Computed values

Formula, Symmetry, Case, Functional, Remark, Result
GaIn5AsPSb4, Cm, +1% uniaxial strain along [100], PET-MAD-S 1.6 (machine-learned potential), -, softest optical mode frequency at q = 0 (negative if unstable) 37.40 cm⁻¹
Al2Mo2Ti, P4/mbm, -, GGA-PBEsol, -, density of states within about 0.2 eV of the Fermi energy 0.386 states/eV per atom; Hill shear modulus 109.6 GPa; VRH Young's modulus 272.5 GPa; single-crystal elastic constant C11 294.7 GPa; single-crystal elastic constant C12 118.8 GPa; single-crystal elastic constant C13 113.8 GPa
K5H3F2, C2/m, -, r²SCAN, -, length of lattice vector a 12.87 Å; unit-cell parameter b 3.885 Å; cell length c 9.519 Å; ρ_calc 1.895 g cm⁻³; mean nearest-neighbor separation 2.709 Å; β (conventional cell) 119.4 °
GaInAsSb, R3m, -, HSE, doubtful: it includes the strain energy of another functional's geometry, E_form -0.22 eV/atom
Tl3TeBr, C2/m, +3% biaxial strain in the (100) plane, SevenNet-l3i5 (machine-learned potential), -, energy difference ΔE with respect to the unstrained lattice 1.680 meV atom⁻¹; average in-plane stress (tensile positive) 0.187 GPa
InB3AsBi3, Amm2, -, MACE-MPA-0 (machine-learned potential), -, B0 55 GPa
Ga4Mn, Im-3m, "+2% biaxial strain in the (001) plane, other dimensions held", r2SCAN+rVV10, -, net magnetic moment μ 0.00 μB per atom
AuCs2As, Cmcm, -0.75% biaxial strain in the (001) plane, GGA-PBEsol, -, energy difference ΔE with respect to the unstrained lattice 0.466 meV atom⁻¹; average in-plane stress (tensile positive) -0.288 GPa
GaFe3Si2, P6/mmm, -, r²SCAN, -, volume per atom 13.5 Å^3/atom
Rh6TaV, P4/mmm, -, r2SCAN+SOC, -, density of states within about 0.2 eV of the Fermi energy 0.487 states/eV per atom
GaCd2NaSe3S, Cm, -, GGA-PBEsol, -, B0 43 GPa
Rb2TeCl4I2, I4/m, on the lattice of Cs2TeCl4I2, DD-r2SCANH, -, calculated Eg (direct) 3.593 eV
Ag2CaGe2, I4/mmm, +1% uniaxial strain along [110], r²SCAN, -, density of states within about 0.2 eV of the Fermi energy 0.282 states/eV per atom; energy difference ΔE with respect to the unstrained lattice 0.421 meV atom⁻¹; uniaxial normal stress (compression negative) 0.612 GPa
Zn3Ba2Si, P-6m2, -, HISS+SOC, -, calculated bandgap energy 0.00 eV
AlSrF6, Fm-3m, +1.2% biaxial strain in the (001) plane, OFR2, -, density of states within about 0.2 eV of the Fermi energy 1.671 states/eV per atom; energy difference ΔE with respect to the unstrained lattice 1.862 meV atom⁻¹; average in-plane stress (tensile positive) 1.603 GPa
IrNaSe2, R-3m, -, SCAN+rVV10, -, volume per atom 19.9 Å^3/atom